Calculated properties

According to r2SCAN, tetragonal VBO₄ in #82 has a shear modulus of 24 GPa and a Young's modulus of elasticity of 52 GPa.